Computed values

Compound & Symmetry & Theory & Result \\
\hline
Al$_{2}$GeSe & I$\bar{4}$2d, #122 & r²SCAN & minimum Al–Ge interatomic distance 2.43 angstrom; minimum Al–Se interatomic distance 2.55 angstrom \\
CsTl2MoCl8 & P2/m & r2SCAN+U+rVV10 & minimum Mo–Cl interatomic distance 2.42 angstrom; minimum Tl–Cl interatomic distance 2.85 angstrom; minimum Cs–Cl interatomic distance 3.37 angstrom \\